First-principles data

crystal; system; method; shortest bond length W-W [Å]; longest bond length W-W [Å]; bond length W-N (to the adsorbate) [Å]
bare W(110); "surface W atom (bonded to 10 W, and to N of the adsorbate; 0.1 Å above the adsorbate-free surface's top heavy atom) beside intact adsorbed HNMe2, coverage 0.88 per nm²"; r2SCAN+rVV10; 2.74; 3.20; 2.31